First-principles data

CdSnO2 (space group Pmn2_1); r2SCAN meta-GGA; enthalpy of formation: -1.15 eV per atom
La2Zr2O7 (space group Fd-3m); HISS; calculated lowest direct bandgap: 6.484 eV
σ-Ta2Al (space group P4_2/mnm), ε_biax = +3.6% in the (110) plane; PET-OMAD-S (machine-learned potential); E(ε) − E(0): 40.41 meV atom⁻¹; average in-plane stress (σ_xx + σ_yy)/2 (tensile > 0): 10.14 GPa
MgAg5P (space group P4/mmm); MS-B86bl; mean density of states in a window of roughly ±0.2 eV centred on E_F: 0.324 states/eV per atom